{"compound": "4H-SiC", "system": "complex formed by silicon-site arsenic and a hydrogen interstitial defect (As_Si–H_i), on the quasi-cubic site of Si, net spin 1 μB at charge +1 and 0 μB at charge 0, in a metastable form at charge 0", "method": "HSE06 + one-dimensional multiphonon theory", "remark": "one charge is never the lowest (negative U); such values missed their lab check badly, and real capture can be far faster", "direct multiphonon capture cross-section at 300 K (hole capture at charge 0) [cm²]": 2.1e-16, "direct multiphonon capture cross-section at 150 K (hole capture at charge 0) [cm²]": 1.8e-16, "direct multiphonon capture cross-section at 450 K (hole capture at charge 0) [cm²]": 3.3e-16, "direct multiphonon capture coefficient at 300 K (hole capture at charge 0) [cm³/s]": 2e-09, "activation energy of the capture cross-section near 300 K (hole capture at charge 0) [eV]": 0.02}
{"compound": "GaSb", "system": "antimony-site oxygen (O_Sb), net spin 1 μB at charge 0 and 0 μB at charge -1, in a metastable form at charge -1", "method": "DD-r2SCAN + one-dimensional multiphonon theory with HSE06 coupling", "remark": "one charge is never the lowest (negative U); such values missed their lab check badly, and real capture can be far faster", "direct multiphonon capture cross-section at 300 K (electron capture at charge 0) [cm²]": 1.8e-13}
{"compound": "GaN", "system": "complex formed by gallium-site zinc and a nitrogen vacancy (Zn_Ga–V_N), net spin 1 μB at charge +1 and 0 μB at charge 0", "method": "DD-r2SCAN + one-dimensional multiphonon theory with HSE06 coupling", "remark": "one charge is never the lowest (negative U); other routes probably dominate; such values missed their lab check badly, and real capture can be far faster", "direct multiphonon capture cross-section at 300 K (electron capture at charge +1) [cm²]": 4.2e-20}
{"compound": "zinc-blende GaAs", "space_group": "F-43m", "system": "O on As's site, net spin 1 μB at charge 0 and 0 μB at charge -1", "method": "HISS + one-dimensional multiphonon theory with HSE06 coupling", "remark": "one charge is never the lowest (negative U); one vibration describes it poorly; from an extrapolated curve; such values missed their lab check badly, and real capture can be far faster", "direct multiphonon capture cross-section at 300 K (hole capture at charge -1) [cm²]": 3.7e-14}
{"compound": "tetragonal rutile SnO2", "system": "tin vacancy (V_Sn), net spin 1 μB at charge -3 and 0 μB at charge -4", "method": "HISS + one-dimensional multiphonon theory with HSE06 coupling", "remark": "an unsure charge correction; from an extrapolated curve; other routes probably dominate; such values missed their lab check badly, and real capture can be far faster", "direct multiphonon capture cross-section at 300 K (hole capture at charge -4) [cm²]": 2.3e-21}
{"compound": "C", "space_group": "Fd-3m", "system": "complex formed by a monovacancy and a hydrogen interstitial defect (V_C–H_i), net spin 2 μB at charge -1 and 1 μB at charge -2", "method": "HSE06 + one-dimensional multiphonon theory", "remark": "from an extrapolated curve; other routes probably dominate; such values missed their lab check badly, and real capture can be far faster", "direct multiphonon capture cross-section at 300 K (electron capture at charge -1) [cm²]": 8.9e-23, "direct multiphonon capture cross-section at 150 K (electron capture at charge -1) [cm²]": 7.7e-24, "direct multiphonon capture cross-section at 450 K (electron capture at charge -1) [cm²]": 4e-22, "direct multiphonon capture coefficient at 300 K (electron capture at charge -1) [cm³/s]": 1.5e-15, "activation energy of the capture cross-section near 300 K (electron capture at charge -1) [eV]": 0.09}
{"compound": "wurtzite ZnO", "space_group": "P63mc", "system": "Bi on Zn's site, net spin 1 μB at charge +2 and 0 μB at charge +1", "method": "HISS + one-dimensional multiphonon theory with HSE06 coupling", "remark": "other routes probably dominate; depends on where the coupling is taken; such values missed their lab check badly, and real capture can be far faster", "direct multiphonon capture cross-section at 300 K (hole capture at charge +1) [cm²]": 7.3e-20}
{"compound": "Si", "system": "complex formed by a substitutional tellurium dopant and a carbon interstitial defect (Te_Si–C_i), net spin 1 μB at charge +1 and 0 μB at charge 0", "method": "DD-r2SCAN + one-dimensional multiphonon theory with HSE06 coupling", "remark": "from an extrapolated curve; other routes probably dominate; such values missed their lab check badly, and real capture can be far faster", "direct multiphonon capture cross-section at 300 K (electron capture at charge +1) [cm²]": 7e-21, "direct multiphonon capture cross-section at 300 K (hole capture at charge 0) [cm²]": 4.7e-21}
{"compound": "alpha-Al2O3", "system": "oxygen-site fluorine (F_O), net spin 0 μB at charge +1 and 1 μB at charge 0", "method": "HSE06 + one-dimensional multiphonon theory", "remark": "one charge is never the lowest (negative U); from an extrapolated curve; other routes probably dominate; such values missed their lab check badly, and real capture can be far faster", "direct multiphonon capture cross-section at 300 K (electron capture at charge +1) [cm²]": 4.3e-20, "direct multiphonon capture cross-section at 150 K (electron capture at charge +1) [cm²]": 4.8e-24, "direct multiphonon capture cross-section at 450 K (electron capture at charge +1) [cm²]": 4.6e-18, "direct multiphonon capture coefficient at 300 K (electron capture at charge +1) [cm³/s]": 8.1e-13, "activation energy of the capture cross-section near 300 K (electron capture at charge +1) [eV]": 0.33}
{"compound": "m-ZrO2", "system": "zirconium-site lead (Pb_Zr), net spin 0 μB at charge 0 and 1 μB at charge -1", "method": "HSE06 + one-dimensional multiphonon theory", "remark": "one charge is never the lowest (negative U); such values missed their lab check badly, and real capture can be far faster", "direct multiphonon capture cross-section at 300 K (electron capture at charge 0) [cm²]": 3e-16, "direct multiphonon capture cross-section at 150 K (electron capture at charge 0) [cm²]": 2.5e-16, "direct multiphonon capture cross-section at 450 K (electron capture at charge 0) [cm²]": 4.7e-16, "direct multiphonon capture coefficient at 300 K (electron capture at charge 0) [cm³/s]": 2e-09, "activation energy of the capture cross-section near 300 K (electron capture at charge 0) [eV]": 0.02}
{"compound": "monoclinic HfO2", "space_group": "P21/c", "system": "Sn on Hf's site next to Ta on Hf's site, net spin 1 μB at charge 0 and 0 μB at charge -1", "method": "HISS + one-dimensional multiphonon theory with HSE06 coupling", "remark": "one charge is never the lowest (negative U); such values missed their lab check badly, and real capture can be far faster", "direct multiphonon capture cross-section at 300 K (electron capture at charge 0) [cm²]": 1.7e-15}
{"compound": "beta-Ga2O3", "space_group": "C2/m", "system": "Fe on Ga's site next to interstitial H, on the Ga site with 6 O neighbours at a mean 2.00 Å, net spin 5 μB at charge +1 and 4 μB at charge 0, in a metastable form at charge +1", "method": "r2SCAN + one-dimensional multiphonon theory with HSE06 coupling", "remark": "the host also self-traps holes; other routes probably dominate; such values missed their lab check badly, and real capture can be far faster", "direct multiphonon capture cross-section at 300 K (hole capture at charge 0) [cm²]": 7.9e-23}
{"compound": "alpha-quartz SiO2", "system": "complex formed by silicon-site carbon and oxygen-site fluorine (C_Si–F_O), net spin 0 μB at charge +1 and 1 μB at charge 0, in a metastable form at charge +1", "method": "r2SCAN + one-dimensional multiphonon theory with HSE06 coupling", "remark": "it has rearranged away from the named sites; the carrier changes its orbital on the way; such values missed their lab check badly, and real capture can be far faster", "direct multiphonon capture cross-section at 300 K (hole capture at charge 0) [cm²]": 2.7e-19}
{"compound": "2H-WSe2", "space_group": "P63/mmc", "system": "Re on W's site, net spin 0 μB at charge +1 and 1 μB at charge 0", "method": "HISS + one-dimensional multiphonon theory with HSE06 coupling", "remark": "the carrier changes its orbital on the way; from an extrapolated curve; such values missed their lab check badly, and real capture can be far faster", "direct multiphonon capture cross-section at 300 K (electron capture at charge +1) [cm²]": 3e-14}
{"compound": "beta-Si3N4", "system": "complex formed by nitrogen-site oxygen and a hydrogen interstitial defect (O_N–H_i), on the N site with 3 Si neighbours at a mean 1.73 Å, net spin 0 μB at charge +2 and 1 μB at charge +1", "method": "r2SCAN + one-dimensional multiphonon theory with HSE06 coupling", "remark": "one charge is never the lowest (negative U); the pair isn't bound at some charges; the carrier changes its orbital on the way; from an extrapolated curve; near or past the s-wave limit, so it only shows fast capture; such values missed their lab check badly, and real capture can be far faster", "direct multiphonon capture cross-section at 300 K (electron capture at charge +2) [cm²]": 6.5e-14}
{"compound": "rutile TiO2", "system": "titanium-site gallium (Ga_Ti), net spin 1 μB at charge 0 and 0 μB at charge -1", "method": "HSE06 + one-dimensional multiphonon theory", "remark": "depends on the cell's size; the host also self-traps holes; from an extrapolated curve; other routes probably dominate; such values missed their lab check badly, and real capture can be far faster", "direct multiphonon capture cross-section at 300 K (hole capture at charge -1) [cm²]": 2.1e-16, "direct multiphonon capture cross-section at 150 K (hole capture at charge -1) [cm²]": 5.8e-18, "direct multiphonon capture cross-section at 450 K (hole capture at charge -1) [cm²]": 9.4e-16, "direct multiphonon capture coefficient at 300 K (hole capture at charge -1) [cm³/s]": 1.5e-09, "activation energy of the capture cross-section near 300 K (hole capture at charge -1) [eV]": 0.11}
{"compound": "ordered Hf0.5Zr0.5O2", "space_group": "Pc", "system": "hafnium-site strontium (Sr_Hf), net spin 1 μB at charge -1 and 0 μB at charge -2", "method": "HISS + one-dimensional multiphonon theory with HSE06 coupling", "remark": "one charge is never the lowest (negative U); the host also self-traps holes; near or past the s-wave limit, so it only shows fast capture; such values missed their lab check badly, and real capture can be far faster", "direct multiphonon capture cross-section at 300 K (hole capture at charge -2) [cm²]": 1.7e-13}
{"compound": "wurtzite AlN", "space_group": "P63mc", "system": "As on Al's site, net spin 1 μB at charge +1 and 0 μB at charge 0", "method": "HISS + one-dimensional multiphonon theory with HSE06 coupling", "remark": "one charge is never the lowest (negative U); one vibration describes it poorly; depends on where the coupling is taken; such values missed their lab check badly, and real capture can be far faster", "direct multiphonon capture cross-section at 300 K (hole capture at charge 0) [cm²]": 9.9e-22}
{"compound": "c-In2O3", "system": "indium-site zinc (Zn_In), on the In site with 6 O neighbours at a mean 2.19 Å, net spin 1 μB at charge 0 and 0 μB at charge -1, in a metastable form at charge 0", "method": "HISS + one-dimensional multiphonon theory with HSE06 coupling", "remark": "the same atoms are lower as another defect; the carrier changes its orbital on the way; other routes probably dominate; such values missed their lab check badly, and real capture can be far faster", "direct multiphonon capture cross-section at 300 K (electron capture at charge 0) [cm²]": 1.7e-20}
{"compound": "InP", "system": "indium-site rhodium (Rh_In), net spin 1 μB at charge +1 and 2 μB at charge 0", "method": "HISS + one-dimensional multiphonon theory with HSE06 coupling", "remark": "the spin is unsure; from an extrapolated curve; such values missed their lab check badly, and real capture can be far faster", "direct multiphonon capture cross-section at 300 K (hole capture at charge 0) [cm²]": 8.1e-16}
{"compound": "MgO", "system": "magnesium-site technetium (Tc_Mg), net spin 2 μB at charge +1 and 1 μB at charge 0", "method": "r2SCAN + one-dimensional multiphonon theory with HSE06 coupling", "remark": "the carrier changes its orbital on the way; from an extrapolated curve; other routes probably dominate; such values missed their lab check badly, and real capture can be far faster", "direct multiphonon capture cross-section at 300 K (electron capture at charge +1) [cm²]": 3.1e-23}
{"compound": "quartz-type GeO2", "system": "germanium vacancy (V_Ge), net spin 1 μB at charge -1 and 0 μB at charge -2, in a metastable form at charge -1", "method": "HSE06 + one-dimensional multiphonon theory", "remark": "one charge is never the lowest (negative U); the carrier changes its orbital on the way; one vibration describes it poorly; such values missed their lab check badly, and real capture can be far faster", "direct multiphonon capture cross-section at 300 K (electron capture at charge -1) [cm²]": 2.7e-21, "direct multiphonon capture cross-section at 150 K (electron capture at charge -1) [cm²]": 1.2e-22, "direct multiphonon capture cross-section at 450 K (electron capture at charge -1) [cm²]": 1.5e-20, "direct multiphonon capture coefficient at 300 K (electron capture at charge -1) [cm³/s]": 4.9e-14, "activation energy of the capture cross-section near 300 K (electron capture at charge -1) [eV]": 0.11}
{"compound": "AlAs", "system": "aluminum-site titanium (Ti_Al), net spin 0 μB at charge +1 and 1 μB at charge 0", "method": "HISS + one-dimensional multiphonon theory with HSE06 coupling", "remark": "other routes probably dominate; such values missed their lab check badly, and real capture can be far faster", "direct multiphonon capture cross-section at 300 K (hole capture at charge 0) [cm²]": 2.9e-19}
{"compound": "cuprite (Cu2O)", "system": "hydrogen interstitial defect (H_i), net spin 0 μB at charge +1 and 1 μB at charge 0, in a metastable form at charge 0", "method": "HSE06 + one-dimensional multiphonon theory", "remark": "one vibration describes it poorly; such values missed their lab check badly, and real capture can be far faster", "direct multiphonon capture cross-section at 300 K (hole capture at charge 0) [cm²]": 1.1e-23, "direct multiphonon capture cross-section at 150 K (hole capture at charge 0) [cm²]": 1.4e-24, "direct multiphonon capture cross-section at 450 K (hole capture at charge 0) [cm²]": 6.6e-23, "direct multiphonon capture coefficient at 300 K (hole capture at charge 0) [cm³/s]": 9.2e-17, "activation energy of the capture cross-section near 300 K (hole capture at charge 0) [eV]": 0.10}